DFT results

Compound, System, Method, Remark, Result
"hydroxylated α-cristobalite SiO₂(101) (single silanols, 4.9 OH/nm²)", "N atom (in C9H22N3, which has no bond to the surface; bonded to H and 2 C) of reacted N,N'-diisopropyl-N'',N''-dimethylguanidine (turned into C9H22N3 (with H from the slab, with no bond to the surface)), coverage 0.61 per nm²", r2SCAN ΔSCF on r2SCAN+rVV10 geometries, "its lab check passed, but had no case like this; other products may be lower", binding energy Eb of the nitrogen 1s level with respect to the vacuum level of the surface without adsorbates (calibrated to one measured line) 405.91 eV
Ru(0001) (clean surface), "N atom (bonded to 2 C and Hf, and to Ru of the surface; one of 3 alike) of intact adsorbed Hf(NEtMe)4, coverage 0.63 per nm²", RPBE ΔSCF on r2SCAN+rVV10 geometries, "its lab check passed, but had no case like this", N 1s core-level binding energy relative to EF (calibrated against one experimental peak) 398.63 eV
pristine CoSi₂(111) terminated by a complete Si–Co–Si triple layer, "N atom (bonded to 2 C and Ta; N-C 1.46 Å, N-Ta 2.04 Å; one of 3 alike) of intact adsorbed Ta(NMe2)5, coverage 0.91 per nm²", PBEsol ΔSCF on r2SCAN+rVV10 geometries, "its lab check passed, but had no case like this; at best metastable, as a reacted form is lower; the hole is probably overscreened in this small cell", N 1s core-level binding energy relative to EF (calibrated against one experimental peak) 398.34 eV
gaseous tetrakis(dimethylamino)germane (Ge(NMe2)4), "N atom (bonded to 2 C and Ge; one of 4 alike), isolated molecule", RPBE ΔSCF on r2SCAN+rVV10 geometries, -, "EB(N 1s) (E_vac = 0, calibrated to one experimental line) 403.57 eV; nitrogen 1s core-electron binding energy shift (ΔCEBE) from N bonded to 3 H in gaseous NH₃ -1.95 eV"
AlN(0001) surface with 3/4 of the topmost Al atoms terminated by NH₂ and the remaining 1/4 by NH₃, "surface N atom (bonded to H and Al, and to C of the adsorbate; accepting 2 H bonds from N, donating an H bond to N; level with the adsorbate-free surface's top heavy atom; one of 2 alike) beside reacted hexafluorobutadiene (split into C4HF5 (with H from the slab, on N) and F (with no bond to the surface)), coverage 1.00 per nm²", PBEsol ΔSCF on r2SCAN+rVV10 geometries, "its lab check passed, but had no case like this; the slab has an unscreened polarization field; the slab's own field lowers the top's lines by roughly 0.55 eV against the substrate's; other products may be lower", binding energy Eb of the nitrogen 1s level with respect to the vacuum level of the surface without adsorbates (calibrated to one measured line) 401.90 eV; XPS chemical shift of N 1s from the substrate component 1.05 eV
Mo(110)-(2×1) with 0.5 ML of O in threefold hollow sites, "N atom (bonded to 2 C and Si, and to Mo of the surface; one of 2 alike) of intact adsorbed SiMe2(NMe2)2, coverage 0.89 per nm²", PBEsol ΔSCF on r2SCAN+rVV10 geometries, "its lab check passed, but had no case like this", N 1s core-level binding energy relative to EF (calibrated against one experimental peak) 398.78 eV
pristine (001) facet of C54-type TiSi₂, "N atom (in C8H21N2Si; bonded to H, C and Si, and to Ti of the surface; one of 2 alike) of reacted SiH2(NHtBu)2 (split into C8H21N2Si (on Si and Ti) and H (on Si)), coverage 0.64 per nm²", RPBE ΔSCF on r2SCAN+rVV10 geometries, "its lab check passed, but had no case like this; the thin slab distorts; the surface is metastable, as it has a lower form; other products may be lower", N 1s core-level binding energy relative to EF (calibrated against one experimental peak) 399.08 eV
am-Al₂O₃ with a surface OH concentration of 7.2 per nm², "N atom (bonded to 2 H and C, and to Al of the surface) of intact adsorbed aniline, coverage 0.90 per nm²", PBEsol ΔSCF on r2SCAN+rVV10 geometries, "one small patch, and a learned potential made the glass; the surface is metastable, as it has a lower form", binding energy Eb of the nitrogen 1s level with respect to the vacuum level of the surface without adsorbates (calibrated to one measured line) 406.10 eV
gaseous methylhydrazine (MeNHNH2), "N atom (bonded to H, N and C), isolated molecule", r2SCAN ΔSCF on r2SCAN+rVV10 geometries, -, "EB(N 1s) (E_vac = 0, calibrated to one experimental line) 405.71 eV; nitrogen 1s core-electron binding energy shift (ΔCEBE) from N bonded to 3 H in gaseous NH₃ 0.19 eV; ΔBE_initial(N 1s) vs. N bonded to 3 H in NH₃(g) 0.95 eV; final-state term of ΔBE(N 1s) vs. gas-phase NH₃ (reference N bonded to 3 H) -0.76 eV"
(111) face of TiN with NH filling all positions of the missing next nitrogen layer, "surface N atom (bonded to 3 Ti, and to Ti of the adsorbate; level with the adsorbate-free surface's top heavy atom) beside the adsorbed product of the step N-H* + TiCl4 → N-TiCl3* + HCl, coverage 1.08 per nm²", PBEsol ΔSCF on r2SCAN+rVV10 geometries, "its lab check passed, but had no case like this; an idealized termination; the product may have lower forms", N 1s core-level binding energy relative to EF (calibrated against one experimental peak) 396.29 eV; XPS chemical shift of N 1s from the substrate component -1.14 eV
"NH₂- and NH-covered beta-phase Si₃N₄(0001) (6.0 and 6.0 per nm², respectively)", "N atom (in C4H14N3Ti; bonded to 2 H and Ti; donating an H bond to N) of the adsorbed product of the step N-Ti(NMe2)3* + NH3 → N-Ti(NH2)(NMe2)2* + HNMe2 (earlier: Ti(NMe2)4 binds at N-H and loses NMe2 as HNMe2), coverage 0.67 per nm²", HSE06 ΔSCF on r2SCAN+rVV10 geometries, "its lab check passed, but had no case like this; the product may have lower forms", binding energy Eb of the nitrogen 1s level with respect to the vacuum level of the surface without adsorbates (calibrated to one measured line) 401.65 eV; XPS chemical shift of N 1s from the substrate component 1.21 eV
gaseous tris(dimethylamido)gallium (Ga(NMe2)3), "N atom (bonded to 2 C and Ga; one of 3 alike), isolated molecule", r2SCAN ΔSCF on r2SCAN+rVV10 geometries, "its lab check passed, but lacked some of these elements", "EB(N 1s) (E_vac = 0, calibrated to one experimental line) 403.54 eV; nitrogen 1s core-electron binding energy shift (ΔCEBE) from N bonded to 3 H in gaseous NH₃ -1.98 eV; ΔBE_initial(N 1s) vs. N bonded to 3 H in NH₃(g) 0.08 eV; final-state term of ΔBE(N 1s) vs. gas-phase NH₃ (reference N bonded to 3 H) -2.06 eV"
pristine RuAl(110), "N atom (in C2H7NSi; bonded to 2 C and Si, and to Al of the surface) of reacted SiH3(NMe2) (split into C2H7NSi (on Al and Ru) and 2 × H (on Ru)), coverage 1.00 per nm²", r2SCAN ΔSCF on r2SCAN+rVV10 geometries, "its lab check passed, but had no case like this; other products may be lower", N 1s core-level binding energy relative to EF (calibrated against one experimental peak) 398.47 eV
pristine NiAl(110), "N atom (in N2; bonded to N) of reacted N2O (split into N2 (on Ni) and O (on Al and Ni)), coverage 1.08 per nm²", r2SCAN ΔSCF on r2SCAN+rVV10 geometries, "its lab check passed, but had no case like this; other products may be lower", N 1s core-level binding energy relative to EF (calibrated against one experimental peak) 399.30 eV
SiO₂-covered Si(001), "added N atom (bonded to 3 Si at 1.79 to 1.85 Å; 1.2 Å into the Si from the interface) at a Si dangling bond (backed by three Si, a model of the Pb1 centre) with N in place of the Si (charge 0; 1.2 Å into the Si from the interface) in a stack", PBEsol ΔSCF on HSE06 geometries, atoms' shifts narrowly missed their lab check; one small model of the interface, "N 1s binding energy relative to the Si valence band maximum, calibrated to one experimental peak 397.75 eV"
TiN(001)/m-ZrO₂(010)/TiN(001) (+5.5 O/nm²), N atom (bonded to 1 N at 1.37 Å and 3 Ti at 2.06 to 2.08 Å; bonded to the added N; in the electrode's outer plane) at interstitial N (0.7 Å outside the electrode's outer plane) in a stack, LAK ΔSCF on r2SCAN geometries, atoms' shifts narrowly missed their lab check; one small model of the interface; includes a wider rearrangement of the stack, N 1s core-level binding energy referenced to EF and calibrated against one experimental peak 397.28 eV; N 1s BE shift vs. the mean BE inside the defect-free electrode 0.16 eV
clean Si(100)-p(2×2) with buckled dimers, "N atom (in H8NSi3; bonded to 3 Si) of reacted trisilylamine (split into H8NSi3 (on Si) and H (on Si)), coverage 0.85 per nm²", PBEsol ΔSCF on r2SCAN+rVV10 geometries, "its lab check passed, but had no case like this; other products may be lower", binding energy Eb of the nitrogen 1s level with respect to the vacuum level of the surface without adsorbates (calibrated to one measured line) 403.35 eV
gaseous (cyclopentadienyl)tris(dimethylamido)titanium (TiCp(NMe2)3), "N atom (bonded to 2 C and Ti; one of 3 alike), isolated molecule", r2SCAN ΔSCF on r2SCAN+rVV10 geometries, -, "EB(N 1s) (E_vac = 0, calibrated to one experimental line) 402.82 eV; nitrogen 1s core-electron binding energy shift (ΔCEBE) from N bonded to 3 H in gaseous NH₃ -2.70 eV; ΔBE_initial(N 1s) vs. N bonded to 3 H in NH₃(g) -0.16 eV; final-state term of ΔBE(N 1s) vs. gas-phase NH₃ (reference N bonded to 3 H) -2.54 eV"
TiN(001)/m-HfO₂(010)/TiN(001) (+7.5 O/nm²), N atom (bonded to 4 Ti at 1.91 to 2.18 Å; 0.3 Å into the electrode from the electrode's outer plane) in a stack, PBEsol ΔSCF on r2SCAN geometries, atoms' shifts narrowly missed their lab check; one small model of the interface, "N 1s core-level binding energy referenced to EF and calibrated against one experimental peak 396.17 eV; XPS binding-energy shift of N 1s referenced to the average line in the electrode's interior -1.12 eV; N 1s XPS shift (initial-state part, referenced to the average peak position inside the electrode) -1.07 eV; final-state contribution to the N 1s core-level shift relative to the mean line inside the electrode -0.05 eV"
Co(0001) (clean surface), "N atom (in C6H18N3Si; bonded to 2 C and Si, and to Co of the surface; one of 2 alike) of reacted SiH(NMe2)3 (split into C6H18N3Si (on Co) and H (on Co)), coverage 1.19 per nm²", RPBE ΔSCF on r2SCAN+rVV10 geometries, "its lab check passed, but had no case like this; other products may be lower", N 1s core-level binding energy relative to EF (calibrated against one experimental peak) 398.78 eV
clean surface of InGaZnO₄ in the amorphous phase, "N atom (bonded to 2 C and Hf, and to Zn of the surface) of intact adsorbed Hf(NMe2)4, coverage 0.86 per nm²", HSE06 ΔSCF on r2SCAN+rVV10 geometries, "its lab check passed, but had no case like this; one small patch, and a learned potential made the glass; partly dissociated, with a bond stretched by over 18%", binding energy Eb of the nitrogen 1s level with respect to the vacuum level of the surface without adsorbates (calibrated to one measured line) 404.49 eV
clean NiSi(010) surface (indexed in Pnma with b as the shortest axis), "N atom (bonded to O, and to Si and Ni of the surface) of intact adsorbed NO, coverage 0.89 per nm²", r2SCAN ΔSCF on r2SCAN+rVV10 geometries, "its lab check passed, but had no case like this; the thin slab distorts; the surface is metastable, as it has a lower form; at best metastable, as a reacted form is lower", N 1s core-level binding energy relative to EF (calibrated against one experimental peak) 397.88 eV
"GaN(101̄0) fully covered with Ga-NH₂ and N-H groups (one NH₂ per top Ga, one H per top N)", surface N atom (bonded to 4 Ga; 2.7 Å below the surface's top heavy atom; one of 6 alike), HSE06 ΔSCF on r2SCAN+rVV10 geometries, "its lab check passed, but had no case like this", "EB(N 1s) (E_vac = 0, calibrated to one experimental line) 401.24 eV; XPS chemical shift of N 1s from the substrate component 0.06 eV"
am-HfO₂ with a surface OH concentration of 6.7 per nm², "N atom (in C8H25N4Sn; bonded to H, 2 C and Sn; donating an H bond to O) of reacted Sn(NMe2)4 (turned into C8H25N4Sn (with H from the slab, on Hf and O)), coverage 0.84 per nm²", r2SCAN ΔSCF on r2SCAN+rVV10 geometries, "its lab check passed, but had no case like this; one small patch, and a learned potential made the glass; other products may be lower", binding energy Eb of the nitrogen 1s level with respect to the vacuum level of the surface without adsorbates (calibrated to one measured line) 404.44 eV
hydroxylated anatase TiO₂(001) at a terminal OH coverage of 4.7 nm⁻², "N atom (in C6H6N; bonded to H and C, and to Ti of the surface) of the adsorbed product of the step OH* + aniline → NHPh* + H2O, coverage 0.78 per nm²", PBEsol ΔSCF on r2SCAN+rVV10 geometries, the real surface's full reconstruction is left out; the product may have lower forms, binding energy Eb of the nitrogen 1s level with respect to the vacuum level of the surface without adsorbates (calibrated to one measured line) 403.04 eV
Rh(111) (clean surface), "N atom (bonded to 3 C, and to Rh of the surface) of intact adsorbed NMe3, coverage 1.01 per nm²", PBEsol ΔSCF on r2SCAN+rVV10 geometries, "its lab check passed, but had no case like this", N 1s core-level binding energy relative to EF (calibrated against one experimental peak) 400.17 eV
gaseous pentakis(dimethylamido)tantalum (Ta(NMe2)5), "N atom (bonded to 2 C and Ta; N-C 1.44 to 1.45 Å, N-Ta 2.03 Å; one of 4 alike), isolated molecule", PBEsol ΔSCF on r2SCAN+rVV10 geometries, "its lab check passed, but lacked some of these elements", "EB(N 1s) (E_vac = 0, calibrated to one experimental line) 402.92 eV; nitrogen 1s core-electron binding energy shift (ΔCEBE) from N bonded to 3 H in gaseous NH₃ -2.60 eV"
W(110) (clean surface), "N atom (bonded to H and 2 C, and to W of the surface) of intact adsorbed pyrrole, coverage 0.88 per nm²", PBEsol ΔSCF on r2SCAN+rVV10 geometries, "its lab check passed, but had no case like this", N 1s core-level binding energy relative to EF (calibrated against one experimental peak) 400.00 eV
Ir(111) (clean surface), "N atom (bonded to H and 2 C, and to Ir of the surface) of intact adsorbed HNMe2, coverage 0.98 per nm²", r2SCAN ΔSCF on r2SCAN+rVV10 geometries, "its lab check passed, but had no case like this", N 1s core-level binding energy relative to EF (calibrated against one experimental peak) 399.91 eV
gaseous tris(dimethylamino)(methyl)silane (SiMe(NMe2)3), "N atom (bonded to 2 C and Si; one of 3 alike), isolated molecule", PBEsol ΔSCF on r2SCAN+rVV10 geometries, -, "EB(N 1s) (E_vac = 0, calibrated to one experimental line) 403.77 eV; nitrogen 1s core-electron binding energy shift (ΔCEBE) from N bonded to 3 H in gaseous NH₃ -1.75 eV"
gaseous nitrous oxide (N2O), "N atom (bonded to N), isolated molecule", PBEsol ΔSCF on r2SCAN+rVV10 geometries, -, "EB(N 1s) (E_vac = 0, calibrated to one experimental line) 408.47 eV; nitrogen 1s core-electron binding energy shift (ΔCEBE) from N bonded to 3 H in gaseous NH₃ 2.95 eV"
"gaseous tris(N,N'-diisopropylformamidinato)yttrium (Y(iPr-fmd)3)", "N atom (bonded to 2 C and Y; one of 6 alike), isolated molecule", r2SCAN ΔSCF on r2SCAN+rVV10 geometries, "its lab check passed, but lacked some of these elements", "EB(N 1s) (E_vac = 0, calibrated to one experimental line) 402.74 eV; nitrogen 1s core-electron binding energy shift (ΔCEBE) from N bonded to 3 H in gaseous NH₃ -2.78 eV; ΔBE_initial(N 1s) vs. N bonded to 3 H in NH₃(g) -0.36 eV; final-state term of ΔBE(N 1s) vs. gas-phase NH₃ (reference N bonded to 3 H) -2.42 eV"